Relaxed structures from a DFT study of the gas-phase silylation YCl3 + SiHCl3 → Y(SiCl3)Cl2 + HCl

They can include metastable forms and fragments. Learned potentials proposed many of the starting structures.

The reactants' complex (6 Cl, 1 H, 1 Si and 1 Y atoms, singlet), relaxed in ωB97X-D3(BJ):
9
pbc="F F F"
Y 0.489 1.483 -0.813
Cl 0.458 3.56 0.478
Cl 2.423 -0.007 -0.483
Cl -0.272 1.82 -3.113
Cl -0.971 -1.01 -1.125
Si -0.494 -1.486 0.816
H 0.78 -2.192 0.906
Cl -0.408 0.364 1.709
Cl -2.005 -2.533 1.625
